Calculated properties

Rb2SrSn2Se4(010) surface [C2/m] (film thickness 8.4 Å) was studied in DFT-LDA, where its ionisation energy equals 4.00 eV.
Within HISS, the (001) surface of MgMnF4 [C2/c] (3.6 Å film) is found to have an ionisation energy of 8.74 eV.
Within GGA-PBEsol, In2GaAs3(110) surface [C2221] (film thickness 17.0 Å) is found to have an ionisation energy of 4.72 eV.
A film, in (010) orientation, of Rb2AgNbS4 (approximately 14 Å thick, with O on the outermost S sites) was studied in HSE06 hybrid DFT, where its ionisation energy equals 5.04 eV.
A nanosheet of Sn5S8Se2 [C2/m] (2-layer slab) was studied in r2SCAN+D3(BJ), where its ionisation energy equals 6.52 eV.
calcium molybdate(110) surface [I41/amd] (film thickness 7.8 Å) was studied in MS1, where its ionisation energy equals 7.75 eV.
Within r2SCAN meta-GGA, K2PdS2(010) surface [Cmc21] (film thickness 22.9 Å) is found to have an ionisation energy of 3.23 eV.
The (100) surface of RbBaBr3 [Pmmn] (12.2 Å film) was studied in vdW-DF3-opt2, where its ionisation energy equals 5.65 eV.
Cd2STe(010) surface [Pmc21] (film thickness 22.5 Å) was studied in r2SCAN meta-GGA, where its ionisation energy equals 5.45 eV.
Within r2SCAN meta-GGA, a film, in (100) orientation, of barium copper sulfur fluoride (approximately 8 Å thick, with Br on the outermost F sites) is found to have an ionisation energy of 4.78 eV.
The (010) surface plane of suredaite (PbSnS3) (film thickness 3.9 Å) was studied in r2SCAN meta-GGA, where its ionisation energy equals 6.45 eV.
Cd4ZnSe5(11-20) surface [R3m] (film thickness 4.2 Å) was studied in r2SCAN meta-GGA, where its ionisation energy equals 6.02 eV.
Within GGA-PBEsol, MgHgTe2(110) surface [I-42d] (film thickness 6.8 Å) is found to have an ionisation energy of 5.31 eV.
RaI4(100) surface [P-1] (film thickness 17.4 Å) was studied in r2SCAN meta-GGA, where its ionisation energy equals 5.86 eV.
A sheet of Sn2S3Se [Cm] (1 layer) was studied in r2SCAN+D3(BJ) (remark: doubtful), where its ionisation energy equals 6.74 eV.
The (001) surface of SnGe2 [Imma] (12.0 Å film, hydrogen-capped) was studied in r2SCAN+rVV10, where its ionisation energy equals 4.34 eV.
The (10-10) surface of CaSn2Te3 [P-3m1] (11.6 Å film) was studied in TASK, where its ionisation energy equals 4.83 eV.
honeycomb lithium iridate(010) surface (film thickness 12.6 Å) was studied in r2SCAN meta-GGA, where its ionisation energy equals 5.50 eV.
CsRbBr2F2(100) surface [I4mm] (film thickness 6.2 Å) was studied in GGA-PBEsol, where its ionisation energy equals 4.38 eV.
CdHg2S3(100) surface [I-4m2] (film thickness 8.3 Å) was studied in GGA-PBEsol, where its ionisation energy equals 5.67 eV.
Within r2SCAN meta-GGA, a film, in (11-20) orientation, of KNaGe2As2 (approximately 8 Å thick, with Li on the outermost Na sites) (remark: doubtful: the cells may differ in a second way, such as a distortion that only some of them made, so their differences needn't come from the stated change) is found to have an ionisation energy of 3.13 eV.
InGa4As4Sb(100) surface [Imm2] (film thickness 6.2 Å) was studied in r2SCAN meta-GGA, where its ionisation energy equals 4.92 eV.
A nanosheet of CdMn2Br6 [C2/m] (1L nanosheet) was studied in r2SCAN+rVV10, where its ionisation energy equals 6.61 eV.
The (010) surface of Sr2Cu2HfSe5 [C2/m] (4.0 Å film) was studied in rev-vdW-DF2, where its ionisation energy equals 5.20 eV.
Within rev-vdW-DF2, a nanosheet of InSiTe3 [P-31m] (1L nanosheet) is found to have an ionisation energy of 5.39 eV.
A neutral Br vacancy (V_Br) in a sheet of Cu2SnBr6 (36 atoms/cell) was studied in r2SCAN meta-GGA, where its ionisation energy equals 5.84 eV.
Within r2SCAN meta-GGA, a substitutional S impurity at the Se site (S_Se) in a sheet of HgTeSe2 (1 out of 24) is found to have an ionisation energy of 5.67 eV.
Within HSE06 hybrid DFT, Ge2Si5C(010) surface [Cm] (film thickness 3.7 Å) is found to have an ionisation energy of 5.01 eV.
Within r2SCAN meta-GGA, Ba2Zr3O8(110) surface [C2/m] (film thickness 5.7 Å) is found to have an ionisation energy of 5.19 eV.
YMoN3(001) surface [C2/c] (film thickness 5.8 Å) was studied in N12, where its ionisation energy equals 5.01 eV.
A nanosheet of LaHI2 was studied in r2SCAN meta-GGA, where its ionisation energy equals 6.77 eV.
HgZn2SSe2(010) surface [Cm] (film thickness 8.0 Å) was studied in WC, where its ionisation energy equals 5.70 eV.